Computed values

| compound | symmetry | case | method | remark | result |
|---|---|---|---|---|---|
| O4SiZr | I41/amd, tetragonal | W_i center, in the lowest form on its migration path | DFT (r2SCAN) | not checked against measurements | defect relaxation volume in charge state +2 at EF = E_VBM 14.1 Å3; Ω_rel for q = +2 with EF at the conduction-band minimum 22.9 Å3 |
| ScI3* → ScI2* + I* on Al/Sc-terminated Al3Sc(111) with 3.4 preadsorbed CH3CH(CH2)CH3 per nm² | - | 1.16 nm² cell | RPBE//rev-vdW-DF2 | the layer rearranges into a higher form than its reference, and a lower one may exist; the barrier may be too high, as the path starts above the reactants' lowest state; the saddle has no imaginary mode on a rigid slab; the reactant is unbound in this method, so this means little | forward activation barrier from the adsorbed reactant 0.18 eV |
| subsurface interstitial N under the Si-terminated MnP-type RhSi(011) surface | - | axes b < a < c, the most weakly bound atom of an adsorbed layer of 10.1 N atoms/nm² (8 per cell), with the others left on the surface, most stable site 2.15 to 4.3 Å deep | r2SCAN+rVV10 on rescaled rev-vdW-DF2 geometries | the same calculation in rev-vdW-DF2 missed its lab check on pure metals; a whole plane shifted sideways, so it may depend on the slab's size; metastable, as a structure with a displaced host atom lies lower; reference state: metastable, as a structure with a displaced host atom lies over 1 eV lower | energy relative to the adsorbed state N* 1.45 eV |
| AlAs8Ga7 | F-43m, cubic | Pt_i center, an ordered alloy | DD-RSH-CAM | a lower state may be missing; a further charge may be stable; this method missed its lab check | lower limit of the stable charge states 0.00 e |
| bare Pd(111) | - | intact adsorbed SiMe2(NMe2)2, coverage 0.95 per nm² | r2SCAN on r2SCAN+rVV10 geometries | - | adsorbate-modified work function 3.42 eV |
| aqueous [Fe(C3H2O4)(OH)(H2O)3]⁻ | - | octahedral, quintet, ligand bound by 2 carboxyl O; ligand, in any protonation state: malonate | ωB97M-V/SMD//B3LYP-D4 with 12 explicit outer waters | - | net intrinsic atomic orbital charge of the outer-sphere water molecules -0.31 e |
| a single Mn adatom on graphene under 1.5% of biaxial tension | - | - | transition-state theory on PBEsol with r2SCAN+rVV10's prefactor | the same calculation in r2SCAN+rVV10 missed its lab check on barriers; a closer site of lower spin may have been missed | rate constant k_hop(25 °C) per path, easiest direction 3.2e+10 s⁻¹; rate constant k_hop(100 °C) per path, easiest direction 8.2e+10 s⁻¹ |
| B on Si's site with added H near the interface of SiO2 on Si(001) | - | 7.8 Å into the Si from interface 1 | DFT (r2SCAN) | one site in one model; not checked against measurements | energy released on trapping interstitial hydrogen from 7.1 Å inside the silicon (positive if bound, Fermi energy at the silicon valence band top) 0.91 eV; binding energy relative to interstitial H at a depth of 7.1 Å in the Si (positive if bound) with the Fermi level at Si midgap 0.91 eV; binding energy relative to interstitial H at a depth of 7.1 Å in the Si (positive if bound) with the Fermi level at the Si conduction band minimum 0.54 eV |
| amorphous Ga-Zn oxide (Ga:Zn = 1:5) | - | Zn atom (bonded to 4 O; 3.46 Å from the defect) at interstitial H (charge -1; as a hydroxyl; nearest metals Ga at 2.4 Å, Zn at 2.6 Å, Zn at 2.7 Å, Zn at 2.8 Å and Zn at 2.8 Å) | LAK on r2SCAN geometries | such values missed their lab check; a learned potential made the glass; metals trap two of the electrons, and in HSE06 such forms are almost never as stable as charge +1; includes a lasting rearrangement of the glass | QCC C_Q for Zn-67 -17.8 MHz |
| clean Ta(110) | - | surface Ta atom (bonded to 10 Ta, and to Cl and Si of the adsorbate; 0.1 Å above the adsorbate-free surface's top heavy atom; Ta-Ta 2.82 to 3.39 Å, Ta-adsorbate Cl 2.64 Å, Ta-adsorbate Si 2.79 Å) beside reacted SiCl4 (split into ClSi (on Ta) and 3 × Cl (on Ta)), coverage 0.81 per nm² | PBEsol ΔSCF on r2SCAN+rVV10 geometries | its lab check passed, but had no case like this; other products may be lower | BE(Ta 4f7/2) relative to the Fermi edge with single-line experimental calibration 22.16 eV; Ta 4f7/2 chemical shift referenced to the substrate's own Ta 4f7/2 line 0.59 eV |
| Os | P63/mmc, hexagonal | substitutional vanadium | RPBE on r2SCAN geometries | not checked against measurements | E_sol(V) vs. bulk V -0.83 eV |
| Ga_i near the a-HfO2/a-In3GaZn2O8 interface | - | 3.5 Å into the amorphous HfO2 from interface 1, bonded to 5 O at charge +3, bonded to 1 Hf + 3 O at charge +1 | hybrid DFT (HSE06) | one site in one model | net spin moment, q = +2 1 Bohr magnetons; minimum bond length at the Ga atom (Ga–O bond), charge state +2 1.953 Å; q_IAO(Ga), charge state +2 0.65 e; maximum on-site spin moment from Hirshfeld partitioning, on Ga, charge state +2 0.39 Bohr magnetons |
| Ti(CH3)Cp2 adsorbed on Si-terminated TiSi(210) (axes b < c < a) | - | - | r2SCAN+rVV10//rev-vdW-DF2 | the same calculation in rev-vdW-DF2 missed its lab check | E_f [reference phases: Ti(s), CH4(g), H2(g)] 10.69 eV |
| amorphous Ga-Zn oxide (Ga:Zn = 1:1) | - | O atom (bonded to 2 Ga and 1 Zn at 1.81 to 2.03 Å), defect-free, quenched sample 5 | r2SCAN with semicore states | such values missed their lab check; a learned potential made the glass | ¹⁷O C_Q 5.24 MHz |
| the gas-phase abstraction B(CH3)3 + CF3 → B(CH2)(CH3)2 + CHF3 | - | - | ωB97X-D3(BJ) | - | entropy of the doublet transition state relative to the separated reactants at 298 K and 1 bar -147.9 J/(mol K); ZPVE term in the enthalpy barrier for the doublet channel with respect to infinitely separated reactants -9.1 kJ/mol |
| In_Ta substitutional defect in amorphous Ta39Al14N47 | - | mean over sites | RPBE on r2SCAN geometries | not checked against measurements; a learned potential made the glass | energy of substitution with In and Ta chemical potentials taken from the bulk elements 2.83 eV |